formula, space group, theory, remark, net spin moment [μB/atom]
TiCd, "P4/nmm, #129", DFT (PBE), -, 0.0
AcCoSb2, "P4/nmm, #129", r2SCAN meta-GGA, the magnetic order is undecided, 0.0